Simulation summary

[DFT-r2SCAN] FeGeSi₃₀ in No. 1: mean Fe Bader volume = 17.6 Å³, mean Ge Bader volume = 23.1 Å³, mean Si Bader volume = 20.0 Å³
[DFT-r2SCAN] ZnMg₁₁La in No. 12: λ at the reflectance dip = 510 nm, reflectance at the local minimum of the reflection spectrum = 74 %